Relaxed structures from a DFT study of Fe on Ga's site next to In on Ga's site in Ga2O3 (C2/m); on the Ga site with 6 O at a mean 2.00 Å and the Ga site with 6 O at a mean 2.00 Å

They can include metastable forms, forms that only their symmetry keeps from distorting, and reference structures, such as a clean host or a free molecule. Many lattices were held, and may come from another functional. Learned potentials proposed many of the starting structures, and made any amorphous part.

A supercell with the defect (1 Fe, 66 Ga, 1 In and 102 O atoms, charge +1, net moment 4 μB), relaxed in HSE06:
170
Lattice="-3.3507 -4.5598 -11.2842 -1.3888 -12.1593 5.641 -10.8679 6.0797 -5.6454" pbc="T T T"
Ga -13.508 1.516 -15.264
O -13.057 -4.561 -13.496
O -13.041 -1.511 -13.494
O -13.046 1.526 -13.49
Ga -10.169 -3.05 -12.954
Ga -10.24 -0.028 -12.978
O -9.197 -1.516 -12.67
O -9.192 -4.575 -12.649
Ga -13.401 -6.081 -12.343
Ga -13.38 -3.036 -12.339
Ga -13.402 0.005 -12.33
O -11.518 -6.081 -11.655
O -5.389 -4.572 -11.644
O -11.503 -3.047 -11.649
O -11.525 -0.006 -11.639
O -13.584 -7.6 -10.938
O -7.445 -6.094 -10.916
O -13.567 -4.56 -10.934
O -7.443 -3.059 -10.927
O -13.556 -1.518 -10.928
Ga -11.683 -10.639 -10.252
Ga -11.716 -7.585 -10.263
Ga -5.54 -6.084 -10.239
Ga -11.687 -4.551 -10.245
Ga -5.547 -3.05 -10.236
Ga -11.679 -1.516 -10.237
Ga -11.672 1.524 -10.241
O -9.732 1.528 -9.952
O -9.806 -7.574 -9.941
O -3.633 -6.08 -9.906
O -9.769 -4.559 -9.887
O -9.773 -1.524 -9.91
O -9.751 -10.624 -9.835
Ga -8.807 -9.069 -9.691
Ga -8.798 -6.08 -9.657
Ga -8.777 -3.036 -9.631
Ga -8.788 -0.011 -9.605
O -12.044 -12.17 -9.115
O -12.062 -9.105 -9.123
O -5.886 -7.595 -9.073
O -12.047 -6.067 -9.093
O -5.915 -4.571 -9.077
O -12.028 -3.036 -9.083
O -5.883 -1.536 -9.07
O -12.004 0.009 -9.078
O -12.017 3.035 -9.077
O -8.271 -12.287 -7.919
O -8.337 -8.854 -7.873
O -8.321 -3.035 -7.854
O -8.371 -6.12 -7.827
O -8.321 0.004 -7.842
Ga -5.378 -10.635 -7.303
Ga -11.677 -9.093 -7.342
Ga -5.404 -7.593 -7.307
Ga -11.613 -6.058 -7.318
Ga -5.438 -4.56 -7.31
Ga -11.572 -3.033 -7.31
Ga -5.442 -1.52 -7.296
Ga -11.566 0.003 -7.299
Ga -11.564 3.04 -7.302
O -10.723 -10.623 -7.079
O -4.437 -12.173 -7.022
O -4.415 -9.107 -7.021
O -10.644 -7.596 -7.036
O -4.436 -6.066 -7.014
O -10.58 -4.561 -7.03
O -4.461 -3.044 -7.004
O -10.577 -1.519 -7.015
O -10.572 1.521 -7.023
O -10.575 4.56 -7.023
Ga -8.664 -13.734 -6.695
In -8.695 -10.648 -6.705
Fe -8.708 -7.531 -6.672
Ga -8.687 -4.504 -6.681
Ga -2.559 -3.04 -6.679
Ga -8.669 -1.506 -6.688
Ga -8.667 1.526 -6.691
O -6.769 -13.693 -6.002
O -6.689 -10.603 -5.972
O -12.94 -9.104 -5.992
O -6.719 -7.579 -5.986
O -12.924 -6.071 -6.003
O -6.8 -4.589 -6.023
O -6.785 -1.535 -6.003
O -6.783 1.518 -6.016
O -8.835 -8.954 -5.287
O -8.86 -6.148 -5.345
O -2.698 -4.556 -5.276
O -8.84 -3.058 -5.28
O -2.726 -1.513 -5.273
O -8.831 -0.007 -5.282
O -8.833 3.036 -5.292
O -8.816 -12.242 -5.234
Ga -6.922 -12.177 -4.572
Ga -6.875 -9.094 -4.588
Ga -13.102 -7.595 -4.591
Ga -6.874 -6.089 -4.61
Ga -6.944 -3.043 -4.594
Ga -6.95 -0.005 -4.595
Ga -6.949 3.028 -4.611
O -5.027 -15.21 -4.265
O -5.021 -12.163 -4.26
O -4.99 -9.115 -4.251
O -11.185 -7.594 -4.282
O -4.993 -6.077 -4.256
O -11.149 -4.564 -4.298
O -5.038 -3.053 -4.267
O -11.162 -1.513 -4.27
O -5.045 -0.008 -4.273
O -11.152 1.521 -4.269
Ga -4.042 -13.689 -3.976
Ga -4.02 -10.648 -3.979
Ga -10.19 -9.091 -3.967
Ga -4.003 -7.598 -3.973
Ga -10.202 -6.089 -3.979
Ga -4.019 -4.552 -3.973
Ga -10.184 -3.037 -3.977
Ga -4.062 -1.524 -3.977
Ga -10.165 0.002 -3.983
Ga -10.161 3.04 -3.98
O -7.301 -10.619 -3.458
O -7.296 -4.588 -3.466
O -7.26 -7.583 -3.444
O -7.292 -1.532 -3.439
O -7.289 1.513 -3.441
O -3.587 -13.683 -2.2
O -3.575 -10.646 -2.203
O -9.705 -9.11 -2.212
O -3.56 -7.598 -2.201
O -9.705 -6.084 -2.226
O -3.569 -4.564 -2.199
O -9.703 -3.047 -2.214
O -3.587 -1.534 -2.207
O -3.593 1.484 -2.214
Ga -6.838 -10.63 -1.676
Ga -6.818 -7.594 -1.667
Ga -6.836 -4.569 -1.686
Ga -6.83 -1.532 -1.668
O -5.852 -12.152 -1.384
O -5.835 -9.118 -1.392
O -5.835 -6.075 -1.353
O -11.965 -4.565 -1.387
O -5.841 -3.055 -1.386
Ga -3.921 -9.124 -1.056
Ga -3.916 -6.085 -1.053
Ga -10.059 -4.564 -1.058
Ga -3.922 -3.048 -1.056
Ga -3.927 -0.021 -1.051
Ga -3.944 -12.157 -1.046
Ga -10.055 -7.594 -1.047
O -2.036 -9.121 -0.364
O -8.156 -7.588 -0.371
O -8.163 -4.57 -0.378
O -2.034 -3.04 -0.358
O -2.033 -6.073 -0.349
O -4.088 -7.596 0.346
O -10.223 -6.083 0.344
O -4.102 -10.634 0.361
O -4.088 -4.55 0.364
Ga -2.211 -10.639 1.042
Ga -2.206 -7.595 1.054
Ga -2.192 -4.555 1.053
O -6.434 -9.135 1.34
Ga -5.434 -7.629 1.618
Ga -5.442 -10.649 1.653
O -2.549 -12.154 2.208
O -2.526 -9.122 2.198
O -2.567 -6.066 2.226
Ga -2.09 -12.162 3.981
Ga -2.09 -9.125 3.977

A supercell with the defect (1 Fe, 66 Ga, 1 In and 102 O atoms, charge +1, net moment 2 μB), relaxed in HSE06:
170
Lattice="-3.3507 -4.5598 -11.2842 -1.3888 -12.1593 5.641 -10.8679 6.0797 -5.6454" pbc="T T T"
Ga -13.522 1.516 -15.275
O -13.073 -4.556 -13.489
O -13.076 -1.518 -13.494
O -13.077 1.51 -13.498
Ga -10.168 -3.037 -12.951
Ga -10.176 -0.007 -12.951
O -9.179 -1.518 -12.663
O -9.183 -4.553 -12.649
Ga -13.411 -6.075 -12.328
Ga -13.399 -3.04 -12.336
Ga -13.411 -0.004 -12.336
O -5.389 -4.562 -11.651
O -11.501 -3.051 -11.65
O -11.509 -0.001 -11.656
O -11.516 -6.079 -11.644
O -13.574 -7.6 -10.917
O -7.44 -6.082 -10.917
O -13.567 -4.565 -10.918
O -7.44 -3.041 -10.931
O -13.541 -1.538 -10.937
Ga -5.547 -6.082 -10.256
Ga -11.662 -1.525 -10.251
Ga -11.682 -10.635 -10.233
Ga -11.696 -7.598 -10.24
Ga -11.673 -4.565 -10.239
Ga -5.557 -3.053 -10.24
Ga -11.664 1.513 -10.25
O -9.784 -7.604 -9.911
O -3.646 -6.082 -9.907
O -9.755 -4.579 -9.884
O -9.76 -1.523 -9.922
O -9.752 1.518 -9.927
Ga -8.783 -9.104 -9.63
Ga -8.778 -6.106 -9.63
Ga -8.777 -3.045 -9.637
Ga -8.775 -0.006 -9.618
O -12.024 -12.15 -9.08
O -12.013 -9.112 -9.066
O -5.916 -7.604 -9.105
O -12.006 -6.09 -9.067
O -5.913 -4.575 -9.084
O -12.02 -3.042 -9.087
O -5.904 -1.541 -9.075
O -12.022 -0.003 -9.09
O -12.027 3.029 -9.089
O -8.337 -3.039 -7.86
O -8.313 -12.145 -7.848
O -8.388 -9.049 -7.811
O -8.369 -6.175 -7.807
O -8.325 0 -7.847
Ga -5.442 -7.613 -7.354
Ga -5.435 -13.679 -7.305
Ga -5.436 -10.639 -7.305
Ga -11.552 -9.137 -7.305
Ga -11.553 -6.071 -7.301
Ga -5.429 -4.549 -7.322
Ga -11.575 -3.03 -7.311
Ga -5.439 -1.526 -7.302
Ga -11.572 0.003 -7.311
Ga -11.564 3.041 -7.315
O -4.458 -12.156 -7.004
O -10.568 -10.648 -7.021
O -4.461 -9.114 -7.003
O -10.504 -7.608 -7.006
O -4.487 -6.092 -6.985
O -10.578 -4.55 -7.029
O -4.442 -3.04 -7.016
O -10.584 -1.516 -7.019
O -10.581 1.52 -7.022
O -10.576 4.562 -7.025
Ga -8.661 -13.683 -6.699
Ga -8.674 -10.658 -6.678
Fe -8.698 -7.616 -6.655
Ga -8.687 -4.532 -6.701
Ga -2.529 -3.043 -6.701
Ga -8.675 -1.514 -6.692
Ga -8.673 1.52 -6.688
O -6.886 -7.673 -6.119
O -6.802 -4.492 -6.058
O -6.777 -13.679 -6.006
O -6.788 -10.627 -6.005
O -12.885 -9.11 -6.021
O -12.886 -6.097 -6.015
O -6.78 -1.509 -6.004
O -6.779 1.527 -6.007
O -8.938 -6.146 -5.375
O -8.829 -12.154 -5.281
O -8.856 -9.077 -5.333
O -2.675 -4.546 -5.296
O -8.842 -3.034 -5.284
O -2.701 -1.52 -5.282
O -8.835 0.007 -5.281
O -8.832 3.045 -5.284
Ga -6.943 -12.195 -4.592
Ga -6.93 -9.193 -4.579
Ga -13.088 -7.605 -4.598
In -6.918 -6.07 -4.557
Ga -6.941 -2.979 -4.592
Ga -6.944 0.027 -4.597
Ga -6.942 3.049 -4.593
O -5.037 -15.206 -4.272
O -5.038 -12.163 -4.269
O -5.02 -9.114 -4.275
O -11.179 -7.616 -4.284
O -11.157 -4.552 -4.281
O -5.02 -3.046 -4.265
O -11.164 -1.515 -4.265
O -5.029 0.01 -4.276
O -11.163 1.522 -4.268
O -4.879 -6.087 -4.234
Ga -4.051 -13.686 -3.982
Ga -4.04 -10.649 -3.98
Ga -10.178 -9.115 -3.976
Ga -3.96 -7.633 -3.957
Ga -10.228 -6.091 -3.982
Ga -3.967 -4.53 -3.962
Ga -10.17 -3.031 -3.974
Ga -4.046 -1.511 -3.984
Ga -10.172 0.003 -3.981
Ga -10.169 3.039 -3.987
O -7.303 -10.679 -3.436
O -7.327 -7.749 -3.389
O -7.351 -4.416 -3.369
O -7.281 -1.479 -3.432
O -7.286 1.537 -3.436
O -3.581 -13.685 -2.212
O -3.575 -10.649 -2.209
O -9.72 -9.122 -2.209
O -3.556 -7.62 -2.18
O -9.703 -6.083 -2.228
O -3.563 -4.55 -2.181
O -9.731 -3.032 -2.198
O -3.579 -1.512 -2.211
O -3.575 1.525 -2.213
Ga -6.827 -10.655 -1.659
Ga -6.824 -1.508 -1.659
Ga -6.818 -7.635 -1.629
Ga -6.822 -4.529 -1.622
O -5.835 -12.169 -1.379
O -5.823 -9.147 -1.359
O -5.851 -6.082 -1.423
O -11.966 -4.562 -1.38
O -5.826 -3.019 -1.347
Ga -3.921 -12.168 -1.055
Ga -10.054 -7.6 -1.051
Ga -10.057 -4.559 -1.055
Ga -3.924 0.006 -1.057
Ga -3.916 -9.137 -1.036
Ga -3.93 -6.084 -1.048
Ga -3.918 -3.028 -1.046
O -2.032 -9.127 -0.355
O -8.164 -7.596 -0.353
O -2.037 -6.078 -0.358
O -2.033 -3.035 -0.368
O -8.171 -4.561 -0.346
O -4.081 -10.65 0.361
O -4.094 -7.596 0.362
O -10.219 -6.077 0.354
O -4.099 -4.564 0.366
Ga -2.199 -4.567 1.029
Ga -2.203 -10.634 1.051
Ga -2.205 -7.595 1.053
O -6.415 -9.111 1.374
O -6.408 -6.069 1.382
Ga -5.427 -10.633 1.655
Ga -5.424 -7.596 1.663
O -2.533 -12.159 2.2
O -2.548 -9.116 2.208
O -2.565 -6.07 2.213
Ga -2.089 -12.159 3.978
